crystal & symmetry & case & theory & nearest-neighbor distance averaged over all atoms [Å] & distance from tungsten to the closest atom in its first coordination shell [Å] & largest W–ligand distance in the first coordination shell [Å] \\
\hline
orthorhombic Si6 V2 W1 & C222 & +2% strain along [001], no Poisson relaxation & r²SCAN & 2.511 & 2.581 & 2.657 \\